* wurtzite ZnO, N atom occupying an O lattice site neighboring an O-site vacancy (N_O–V_O): HSE06 hybrid DFT M_tot (q = +2) 1 μ_B, M_tot (q = +1) 0 μ_B, M_tot (q = -1) 0 μ_B
* Mo2CoB2 (Immm), (011) surface, ending in MoB over Co: r2SCAN meta-GGA specific surface energy 3.60 J/m2